Computed values

Compound  Symmetry  System  Theory  Remark  ²⁹Si isotropic hyperfine coupling constant [MHz]  Anisotropic HF interaction constant b for ²⁹Si (defined by A∥ = a + 2b) [MHz]
4H-SiC  -  Be_Si, 4H polytype, charge -1, spin 1/2, on the hexagonal site of Si, about Cs symmetry, nucleus: Si with 4 C at 1.86 to 1.90 Å, 1.86 Å from the atom with the most spin  r2SCAN on HSE06 geometries  the isotropic part lacks core polarization  24.1  0.51
diamond cubic Si  Fd-3m, No. 227  Bi_Si, charge 0, spin 1/2, about Td symmetry, nucleus: Si with 4 Si at 2.36 Å, 3.86 Å from the atom with the most spin, mean of 12 alike  HSE  the cell is far too small for this state; the isotropic part lacks core polarization  -0.26  -0.58